Computed values

[r2SCAN+rVV10] Hg₄Zn₃BeSe₈ (P4̄, No. 81): hydrogenic donor binding energy = 4.1 meV, orbit radius of a donor electron in the hydrogenic model = 112.1 angstrom, static relative permittivity εr screening a point charge = 15.5